First-principles data

r²SCAN+rVV10//rev-vdW-DF2 run on Al(C2H5)F2* → Al(C2H5)F* + F* on the Al-terminated RuAl(100) surface (remark: this method puts whole depositions too far uphill) finished: reaction energy with each species adsorbed separately = 1.03 eV
r²SCAN+rVV10 run on a-Hf2Si2O5N2, reaction Si-O + HF → Si-F + H-O of one molecule with one Si-O bond, mean over 3 typical bonds (remark: this method missed its lab check on reaction energies; a learned potential made the glass; the search is unsure in glasses with a metal; many such bonds gave no path; at some sites the attacked bond doesn't fully break) finished: reaction energy ΔE referenced to the isolated molecule and the bare glass, negative if favorable = -0.23 eV
RPBE//r²SCAN+rVV10 run on 2×1 reconstruction of the clean Ge(001) surface, reaction As (adatom) + Ge (top layer) → As (top layer) + Ge (adatom) (an adatom's exchange into the top layer), 2.56 nm² cell (remark: not checked against measurements) finished: net energy change on reaction, ΔE = -0.09 eV, reaction energy to the product at the most stable site found = -0.30 eV
optB88-vdW//rev-vdW-DF2 run on Cl loss from SiBrCl* to give SiBr* and Cl* on the Si-terminated (210) facet of TiSi (axis convention b < c < a) (remark: not checked against measurements) finished: reaction energy with each species adsorbed separately = -0.04 eV
optB88-vdW//r²SCAN+rVV10 run on amorphous Al2O3 surface with an OH density of 7.2 nm⁻², reaction O-H* + Ru(EtCp)2 → O-Ru(EtCp)* + EtCpH (Ru(EtCp)2 = bis(ethylcyclopentadienyl)ruthenium) at a full inhibitor layer of acetic acid (bound by AcOH + OH* → C2H3O2* + H2O; 5.4 per nm²), less one molecule per cell,, 1.11 nm² cell (remark: not checked against measurements; one patch of a glass that a learned potential made; the reference layer relaxed to a lower form; the slab has a lower form) finished: energy change of reaction from isolated reactants to adsorbed products = 0.65 eV, ΔE_rxn (separated reactants → separated products) = 1.61 eV
r²SCAN+rVV10//rev-vdW-DF2 run on I-transfer step from adsorbed MoOI to the Mo(111) surface, MoOI* → MoO* + I* (remark: this method puts whole depositions too far uphill) finished: reaction energy with each species adsorbed separately = -0.07 eV
rev-vdW-DF2//r²SCAN+rVV10 run on OH-covered Cu2O(100) (5.6 bridging OH per nm²), a model for native Cu oxide, reaction AlMe3 → AlMe2* + Me* (AlMe3 = trimethylaluminium), 1.43 nm² cell (remark: not checked against measurements) finished: ΔE_r for forming the adsorbed products from the non-interacting reactants, with the surface annealed = -0.64 eV
rev-vdW-DF2//r²SCAN+rVV10 run on amorphous SiO2 surface with an OH density of 4.1 nm⁻², reaction [C4H9O3P]H* + HfCl4 → [C4H9O3P]HfCl3* + HCl at a full inhibitor layer of butylphosphonic acid (bound by BuPO3H2 + OH* → PC4H10O3* + H2O; 3.4 per nm²), 1.45 nm² cell (remark: not checked against measurements; a chelated product may be lower; one patch of a glass that a learned potential made; the separated products may be too high; the slab has a lower form) finished: ΔE_rxn (separated reactants → separated products) = -0.63 eV
optB88-vdW//rev-vdW-DF2 run on the reaction CH3CHCH* → CH3CCH* + H* on Ir(111) (remark: not checked against measurements) finished: reaction energy with each species adsorbed separately = -0.39 eV
r²SCAN+rVV10//rev-vdW-DF2 run on H-transfer step from adsorbed COH to the Ni(111) surface, COH* → CO* + H* (remark: not checked against measurements) finished: reaction energy with each species adsorbed separately = -1.08 eV
optB88-vdW//r²SCAN+rVV10 run on β-Si3N4(0001) with 6.0 OH and 6.0 NH per nm², reaction O-H* + Hf(NO3)4 → O-Hf(NO3)3* + HNO3, 1.50 nm² cell (remark: not checked against measurements; the slab has a lower form) finished: energy change of reaction from isolated reactants to adsorbed products = -0.78 eV, ΔE_rxn (separated reactants → separated products) = -0.13 eV, energy of the separated products relative to the separated reactants, with surface annealing = -0.28 eV, byproduct desorption energy, E_des = 0.65 eV
r²SCAN+rVV10//rev-vdW-DF2 run on formation of Al(N(CH3)2)* and F* from Al(N(CH3)2)F* on the CoAl(110) surface terminated by aluminum and cobalt (remark: this method puts whole depositions too far uphill; the slab's lower magnetic state isn't used) finished: reaction energy with each species adsorbed separately = 0.70 eV
rev-vdW-DF2//r²SCAN+rVV10 run on otherwise H-terminated Si(001)-(2×1), reaction SiH2CH3* + H* → SiH2* + CH4(g) (elimination from an adsorbed fragment; the group's CH3 leaves with the other site's H) at neighbouring atoms of two dimers in one row (Ge-SiH2CH3 and Ge-H), 2.36 nm² cell (remark: not checked against measurements; the path's product lies well above the lowest) finished: reaction energy ΔE_r to the isolated products = 1.87 eV, reaction energy with products still adsorbed = 1.73 eV, E_des (product) = 0.14 eV
RPBE//rev-vdW-DF2 run on reaction of adsorbed Al(N(CH3)2)3 with adsorbed NiCl2 to give adsorbed Al(N(CH3)2)3Cl and NiCl on the Al/Ni-terminated (110) surface of NiAl (remark: this method puts whole depositions too far uphill) finished: reaction energy with each species adsorbed separately = 0.57 eV
optB88-vdW//rev-vdW-DF2 run on the reaction Al(CH3)F2* → AlF2* + CH3* on W(110) (remark: this method puts whole depositions too far uphill) finished: reaction energy with each species adsorbed separately = -0.20 eV
rev-vdW-DF2 run on the reaction SiCl3I* → SiCl2I* + Cl* on Si-terminated tetragonal WSi2(112) (remark: not checked against measurements) finished: reaction energy with each species adsorbed separately = -1.58 eV